Br₆Hf₅Se₈Tl₂ (P3̄)
functional: r2SCAN+rVV10
heat of formation: -1.45 eV per atom

AuIn5Bi (I4mm)
functional: r²SCAN
heat of formation: -0.09 eV per atom

2H-MoSe₂
functional: r2SCAN+D4
heat of formation: -0.76 eV per atom
expt.: formation enthalpy -234.4 kJ/mol (298 K, fluorine combustion calorimetry)

GaHfNi (P6₃/mmc), non-spin-polarized
functional: r²SCAN
heat of formation: -0.57 eV per atom

K₄SnTe₄ (P4̄2₁c)
functional: PBE
heat of formation: -0.84 eV per atom

CsNO₃Si₂ (Imma)
functional: r2SCAN+rVV10
heat of formation: -2.48 eV per atom

Cl₄Sn (P2₁/c)
functional: r2SCAN+rVV10
heat of formation: -1.18 eV per atom

PPtY (P6₃/mmc)
functional: r²SCAN
heat of formation: -1.52 eV per atom